compound  symmetry  method  remark  result
Sr2MoWO8  I-4  DFT (r2SCAN)  -  mh* (harmonic average over directions) 2.527 m0; highest zone-center phonon frequency of the computed cell 930.7 cm^-1; ΔH_mix relative to SrWO4 (I41/a) and SrMoO4 (I41/a) 0.146 meV atom⁻¹
Cu2Se3Zr  C2/m  PET-OMAD-S+D3(BJ) (machine-learned potential)  -  ΘD (elastic) 257.4 K
Al2GaPSb2  Imm2  PET-OMat-S (machine-learned potential)  -  volume per atom 26.8 Å³/atom
GaGe2In2ScTe6  C2  hybrid DFT (HSE06)  -  volume per atom 28.7 Å³/atom
CaLa2NPt  P4/mmm  PET-MAD-S 1.6 (machine-learned potential)  -  formation energy per atom -1.00 eV atom⁻¹
V5Zr  Cmmm  PET-OMat-S (machine-learned potential)  -  volume per atom 15.0 Å³/atom
CdCN2  R-3m  PET-OMAD-S (machine-learned potential)  -  lowest zone-center optical phonon frequency (negative if imaginary) 191.7 cm^-1
PbH4O2BrCl  Cm  DFT (PBEsol)  without LO-TO splitting  maximum zone-center phonon frequency (no LO-TO splitting) 3429 cm^-1